an O vacancy with added H near the interface of SiO₂ on the polar faces of 4H-SiC (depth 0.7 Å in a-SiO₂ from interface 2, on C-face 4H-SiC (0001̄)) was studied in DFT-HSE06 (remark: one site in one model; not checked against measurements), where its Eb (positive = bound) vs. H_i at 7.0 Å depth in 4H-SiC, EF = E_VBM of 4H-SiC equals 2.03 eV, its hydrogen binding energy (> 0 if bound) relative to the interstitial 7.0 Å within 4H-SiC, EF at mid-gap of 4H-SiC equals 2.16 eV and its binding energy of H (positive for bound) referenced to the H interstitial 7.0 Å deep in 4H-SiC, EF at the conduction-band minimum of 4H-SiC equals 1.47 eV.